Computed values

* 2H-molybdenum ditelluride in P6_3/mmc, substitutional lanthanum impurity at the molybdenum site: r2SCAN+rVV10 (remark: this charge state isn't settled) lanthanum Bader net charge at a total defect charge of 0 1.41 e, lanthanum Bader net charge at a total defect charge of -1 1.39 e